Simulation summary

RuAl (space group Pm-3m), randomly placed Al vacancies, 6.1 per 100 lattice sites, or 12% of the Al sites; DFT (PBEsol); atomic RMSD from ideal lattice sites: 0.14 Å; largest principal strain against the perfect crystal at equal volume (in any cell, uncertain by up to 2 points): 0.5 %
heavily Sn-doped Si3Ge (P-4m2) with 1.56% substitution on the Ge sublattice (1.9×10²⁰ cm⁻³), atomically ordered alloy, regular array of charge-neutral dopants, local symmetry -42m, undoped lattice constants from r2SCAN; DFT (r2SCAN) (remark: not checked against measurements); average Sn nearest-neighbor distance: 2.534 Å; Sn displacement from the substitutional site: 0.00 Å; mean nearest-neighbour distance at the substitution site in the pristine host: 2.396 Å
an O vacancy near the interface of amorphous Al2O3 on bixbyite In2O3(001), 0.1 Å into the amorphous Al2O3 from interface 1, at a site bonded to 2 Al + 2 In, Fermi level at the VBM of bixbyite In2O3, against O2 molecules; DFT (r2SCAN) (remark: one site in one model; a nearby site is lower; a lower state of another sort isn't counted; not converged with the cell's size; a lower structure may be missing; not checked against measurements); formation energy of the defect with charge q = +2: 0.42 eV
isolated Ge⁰–In⁰ atom pair, energies in the center-of-mass system, collision at zero impact parameter, lowest state found; scalar-relativistic LDA (remark: not checked against measurements); minimum internuclear distance at a collision energy of 1000 eV: 0.640 Å
amorphous Si3N4 with 4.3 NH2 and 4.3 NH per nm², (cyclopentadienyl)tris(dimethylamido)hafnium adsorbed on a full inhibitor layer of acetic acid (bound by AcOH + NH2* → C2H3O2* + NH3; 4.3 per nm²), 1.16 nm² cell; HSE06-D3(BJ)//r2SCAN+rVV10 (remark: not checked against measurements; one patch of a glass that a learned potential made; the slab has a lower form); energy change on adsorption of the intact molecule (negative if bound): -0.90 eV
amorphous GaZnO_x (Ga/Zn = 1/5), O atom (bonded to 4 Zn; to 3 Zn without the defect; 3.90 Å from the defect) at an O vacancy (charge +2; the missing O was bonded to 1 Ga and 3 Zn; nearest metals Zn at 2.3 Å, Zn at 2.4 Å, Ga at 2.7 Å, Zn at 2.7 Å and Zn at 3.2 Å); DFT (r2SCAN) (remark: not checked against measurements; a learned potential made the glass; without the cell's charged background, about 0.2 eV higher per unit of positive charge; with the core hole its sign may differ); initial-state O 1s binding energy relative to the average for oxygen in the defect-free film: 0.11 eV; initial-state O 1s core-level shift (CLS) from the same atom's binding energy in the pristine structure: 0.83 eV
W (110), bare, reaction [C5H14NSi]* + MoCp2H2 → H* + [C5H14NSi]MoH(C5H5)2* (MoCp2H2 = bis(cyclopentadienyl)dihydridomolybdenum) at a full inhibitor layer of (dimethylamino)trimethylsilane (bound by SiMe3(NMe2) → SiC5H14N* + ½ H2; 2.0 per nm²), in-plane cell area 1.48 nm², pressure of the gas 10 Pa; transition-state theory on optB88-vdW//r2SCAN+rVV10 (remark: not checked against measurements; a structure isn't fully relaxed; from a constrained structure, not a true saddle; with estimated vibrations); log10 of the first-order rate constant for reaction of the adsorbed species, in s⁻¹, at 250 °C: -28.8
the aqueous cleavage of the Hf-O bond of Hf(OH)3-OAl(OH)2(H2O) (a cluster model of doped or mixed HfO2) by HF2⁻, 3 further explicit waters, etchant at 1 mol/L, a path on which the metal first binds the new group; LC-ωPBE-D3(BJ)/SMD//B3LYP-D4 (remark: this method missed its lab check; includes the metal's uptake of water; the metal may hold too few waters; forms with a further bridge, which can be much lower, were left out); ΔG of the product complex vs. separated reactants (25 °C): -122.9 kJ mol⁻¹